Simulation summary

cubic La2Pd2O7 [Fd-3m], at 300 K
functional: r²SCAN
upper cut-off frequency enclosing 50% of the integrated spectral thermal conductivity κ(ω): 62 cm^-1
upper cut-off frequency enclosing 90% of the integrated spectral thermal conductivity κ(ω): 197 cm^-1